Computed values

Compound, Symmetry, Theory, Volume [Å³/atom]
Hf3Pt4Bi4, I-42m, DFT-r2SCAN, 24.4
KCa2Fe4As4F2, I4/mmm, DFT-r2SCAN, 18.4